Calculated properties

Crystal; System; Theory; Remark; Result
β-Si3N4(0001) with 6.0 F and 6.0 NH per nm²; "surface N atom (bonded to 3 Si; 2.7 Å below the surface's top heavy atom; one of 12 alike)"; HSE06 ΔSCF on r²SCAN+rVV10 geometries; its lab check passed, but had no case like this; core-level N 1s binding energy (from the vacuum level, calibrated to one measured line) 402.82 eV
OH-terminated amorphous SiO₂ (4.1 OH nm⁻²); "N atom (in C8H26N4Zr; bonded to 2 C and Zr; one of 2 alike) of reacted Zr(NMe2)4 (turned into C8H26N4Zr (with H2 from the slab, on O)), at a coverage of 0.69/nm²"; PBEsol ΔSCF on r²SCAN+rVV10 geometries; "its lab check passed, but had no case like this; one small patch, and a learned potential made the glass; the surface is metastable, as it has a lower form; other products may be lower"; core-level N 1s binding energy (from the vacuum level of the adsorbate-free surface, calibrated to one measured line) 403.48 eV
AlN(0001) with 75% NH₂ and 25% NH₃ on the top-layer Al sites; "surface N atom (bonded to 2 H and Al; accepting 3 H bonds from N, donating 2 H bonds to N; level with the surface's top heavy atom; one of 9 alike)"; r²SCAN ΔSCF on r²SCAN+rVV10 geometries; "its lab check passed, but had no case like this; the slab has an unscreened polarization field"; "core-level N 1s binding energy (from the vacuum level, calibrated to one measured line) 401.50 eV; final-state (screening) part of the N 1s shift (relative to the substrate's own line) 0.91 eV"
OH-terminated amorphous HfO₂ (6.7 OH nm⁻²); N atom (bonded to 2 C and Zr, and to Hf of the surface) of intact adsorbed ZrCp(NMe2)3, at a coverage of 0.84/nm²; HSE06 ΔSCF on r²SCAN+rVV10 geometries; "its lab check passed, but had no case like this; one small patch, and a learned potential made the glass; a bond of the surface opens"; core-level N 1s binding energy (from the vacuum level of the adsorbate-free surface, calibrated to one measured line) 402.67 eV
bare TiN (100) substrate; "N atom (in N2; bonded to N, and to Ti of the surface) of reacted N2O (split into N2 (on Ti) and O (on Ti)), at a coverage of 0.86/nm²"; RPBE ΔSCF on r²SCAN+rVV10 geometries; "its lab check passed, but had no case like this; other products may be lower"; "core-level N 1s binding energy (from the Fermi level, calibrated to one measured line) 400.14 eV; core-level N 1s binding-energy shift (relative to the substrate's own line) 2.92 eV"
hydroxylated alpha-phase Al₂O₃ (0001) with 15.3 × 10¹⁴ bridging OH groups per cm²; "N atom (in C6H16HfN2; bonded to 2 C and Hf; accepting an H bond from O; one of 2 alike) of the adsorbed product of the step O-H* + O-Hf(NEtMe)3* → (O)2Hf(NEtMe)2* + HNEtMe (earlier: Hf(NEtMe)4 binds at O-H and loses NEtMe as HNEtMe), at a coverage of 0.73/nm²"; PBEsol ΔSCF on r²SCAN+rVV10 geometries; "its lab check passed, but had no case like this; the product may have lower forms"; core-level N 1s binding energy (from the vacuum level of the adsorbate-free surface, calibrated to one measured line) 401.69 eV
adsorbate-free W(110); N atom (bonded to 2 C, and to W of the surface) of intact adsorbed 1,2,4-triazole, at a coverage of 0.88/nm²; PBEsol ΔSCF on r²SCAN+rVV10 geometries; its lab check passed, but had no case like this; core-level N 1s binding energy (from the Fermi level, calibrated to one measured line) 398.36 eV
OH/H-terminated Si(100)-(2×1) (one of each per dimer, all OH on the same side of the dimer row); "N atom (in a molecule with no bond to the surface; bonded to 2 H and C; accepting an H bond from O, donating an H bond to O) of intact adsorbed aniline, at a coverage of 0.85/nm²"; HSE06 ΔSCF on r²SCAN+rVV10 geometries; -; core-level N 1s binding energy (from the vacuum level of the adsorbate-free surface, calibrated to one measured line) 404.37 eV
Mo(110), with half a layer of O in threefold hollows (2×1); N atom (bonded to 2 H and C, and to Mo of the surface) of intact adsorbed BuNH2, coverage 0.89 per nm²; PBEsol ΔSCF on r²SCAN+rVV10 geometries; its lab check passed, but had no case like this; core-level N 1s binding energy (from the Fermi level, calibrated to one measured line) 399.87 eV
Ru(0001)-p(2×2)-O (θ = 1/4, hcp sites); "N atom (bonded to 2 H and C, and to Ru of the surface; donating 2 H bonds to O) of intact adsorbed tBuNH2, at a coverage of 0.99/nm²"; r²SCAN ΔSCF on r²SCAN+rVV10 geometries; its lab check passed, but had no case like this; core-level N 1s binding energy (from the Fermi level, calibrated to one measured line) 399.21 eV
(111)-oriented CoSi₂ with a bare surface ending in the atomic planes Si, Co, Si; "N atom (in C6H16NSi; bonded to 2 C and Si, and to Si of the surface) of reacted SiH3(NiPr2) (split into C6H16NSi (on Co and Si) and H (on Co and Si)), at a coverage of 0.91/nm²"; r²SCAN ΔSCF on r²SCAN+rVV10 geometries; "its lab check passed, but had no case like this; other products may be lower"; core-level N 1s binding energy (from the Fermi level, calibrated to one measured line) 398.37 eV
bare GaAs(110); "N atom (in C2H6N; bonded to 2 C, and to Ga of the surface) of the adsorbed product of the step Hf(NMe2)4 → Hf(NMe2)3* + NMe2*, coverage 0.74 per nm²"; PBEsol ΔSCF on r²SCAN+rVV10 geometries; "its lab check passed, but had no case like this; the product may have lower forms"; core-level N 1s binding energy (from the vacuum level of the adsorbate-free surface, calibrated to one measured line) 402.34 eV
hydroxylated monoclinic ZrO₂(1̄11) surface (4.5 bridging OH/nm²); "N atom (in C11H24HfN3; bonded to H, 2 C and Hf; donating an H bond to O) of reacted HfCp(NMe2)3 (turned into C11H24HfN3 (with H from the slab, on O)), at a coverage of 0.75/nm²"; HSE06 ΔSCF on r²SCAN+rVV10 geometries; "its lab check passed, but had no case like this; other products may be lower"; core-level N 1s binding energy (from the vacuum level of the adsorbate-free surface, calibrated to one measured line) 403.98 eV
sandwich of non-crystalline SiO₂ between TiN(001) slabs (oxygen content raised by 1.7 atoms per nm²); "N atom (bonded to 6 Ti at 2.01 to 2.13 Å; 3.0 Å from the defect's centre; 4.2 Å into the electrode from the electrode's outer plane) at an N vacancy (4.2 Å into the electrode from the electrode's outer plane) in a stack"; PBEsol ΔSCF on r²SCAN geometries; "atoms' shifts narrowly missed their lab check; one small model of the interface"; "core-level N 1s binding energy (from the Fermi level, calibrated to one measured line) 397.62 eV; core-level N 1s binding-energy shift (relative to the mean line inside the electrode without the defect) 0.18 eV; initial-state part of the N 1s shift (relative to the mean line inside the electrode without the defect) 0.14 eV; final-state (screening) part of the N 1s shift (relative to the mean line inside the electrode without the defect) 0.04 eV"